Simulation summary

compound, symmetry, case, theory, initial modulus of elasticity [GPa]
RuSi (ruthenium monosilicide), Pm-3m, [221] tensile deformation with full transverse and shear relaxation, r²SCAN, 221